Simulation summary

1. MgIn2Cl4 (C2/m): DFT-LDA (remark: doubtful: it includes the strain energy of another functional's geometry) ΔE$_f$ -1.39 eV per atom
2. Zn$_4$Cd$_2$Te$_5$Se (#8): BLYP (remark: doubtful: it includes the strain energy of another functional's geometry) ΔE$_f$ -0.54 eV per atom
3. HfZrSe2Te2 (P-3m1): r2SCAN+rVV10 (remark: doubtful: it includes the strain energy of another functional's geometry) ΔE$_f$ -1.29 eV per atom
4. ordered NbSe$_{1.75}$S$_{0.25}$ (#156): r2SCAN+rVV10 ΔE$_f$ -1.00 eV per atom